First-principles data

Crystal, Space group, Theory, Magnetic moment [μB/atom]
Zr₂CoS₄ (zirconium cobalt sulfide), "Cm, #8", HSE06, 0.1